DFT results

Task: estimate the HSE12s result for TiHfTe4 [P2/m] (remark: doubtful: it includes the strain energy of another functional's geometry).
Answer: energy relative to the P2/c phase 1.76 meV atom⁻¹

Q: What does SevenNet-l3i5 (machine-learned potential) give for M-yttrium tantalate?
A: The energy relative to the P2/c phase is 3.18 meV atom⁻¹.